VSi₂ (space group #180), He trapped at a vacancy of Si, He next to 7 Si and 5 V
functional: r²SCAN
remark: not checked against measurements
binding energy of interstitial helium to the vacancy excluding ZPE (positive for attraction): 3.22 eV
interstitial He–vacancy binding energy including zero-point energy (positive = attractive): 3.26 eV

NbAl₃ (space group #139), He trapped at a vacancy of Nb, He next to 12 Al
functional: RPBE on rescaled r²SCAN geometries
remark: not checked against measurements
binding energy of interstitial helium to the vacancy excluding ZPE (positive for attraction): 2.77 eV
He–vacancy binding energy (relative to interstitial He, positive for attraction, with r2SCAN ZPE correction): 2.80 eV

ZrSi2 (space group Cmcm), He trapped at a vacancy of Zr, He next to 10 Si
functional: r²SCAN+rVV10 on rescaled r²SCAN geometries
remark: not checked against measurements
binding energy of interstitial helium to the vacancy excluding ZPE (positive for attraction): 2.35 eV
He–vacancy binding energy (relative to interstitial He, positive for attraction, with r2SCAN ZPE correction): 2.39 eV